We ran EOM-CCSD on rorisite (CaClF) and found that its EOM-CCSD average energy of the F-centre absorption band is 3.60 eV, its F-centre transition energy (lowest band component, EOM-CCSD) is 3.38 eV and its F-centre absorption band splitting by equation-of-motion CCSD is 0.67 eV.